Computed values

compound; space group; method; result
KAlVF₆; Imma, orthorhombic; r²SCAN+U; "shortest Al–F bond length 1.79 Å; shortest V–F bond length 2.06 Å; shortest K–F bond length 2.72 Å"
In₄IBrCl₂; P2/m, monoclinic; r²SCAN+rVV10; "shortest In–Cl bond length 2.96 Å; shortest In–Br bond length 3.07 Å; shortest In–I bond length 3.22 Å"
Ca2LaTaO6; C2/m; r2SCAN; "shortest Ta–O bond length 1.99 Å; shortest Ca–O bond length 2.34 Å; shortest La–O bond length 2.36 Å"
Hf₂ZrNi; P4/mmm, tetragonal; r2SCAN; "shortest Hf–Ni bond length 2.75 Å; shortest Hf–Zr bond length 3.13 Å"